Computed values

Task: estimate the r2SCAN result for the fcc Cu(111)/Ta-terminated rocksalt TaN(111)/fcc Cu(111) heterostructure with a TaN thickness of 7 atomic planes (layers named in order from the bottom, domain matching 13:9:13 in surface cells, strain within 1.5%, close-packed rows offset in azimuth by 14° then 14° relative to the preceding layer, two leads crystallographically aligned) (remark: an idealized interface).
Answer: interlayer distance from the underlying Cu to the TaN 2.11 angstrom, nearest-neighbor Cu-N distance (shortest) across the lower TaN/Cu interface 3.28 angstrom and nearest-neighbor Cu-Ta distance (shortest) across the lower TaN/Cu interface 2.55 angstrom

Q: What does r2SCAN give for the hcp Ru(0001) / Zr-terminated CrB-type ZrSi(010) junction (written bottom/top, 15:7 surface unit cells matched, mismatch strain up to 2.1%, each crystal twisted by 5° from the previous one (close-packed rows)) (remark: an idealized interface)?
A: The Ru–ZrSi interlayer spacing (Ru bottom, ZrSi top) is 2.30 angstrom, the closest Ru–Si contact across the lower Ru/upper ZrSi interface is 2.45 angstrom and the closest Ru–Zr contact across the lower Ru/upper ZrSi interface is 2.49 angstrom.